Simulation summary

At the HSE06 level, Cl_Br in KHBr₂ (I4/mcm) (1 in 16) shows a substitutional energy of -0.42 eV.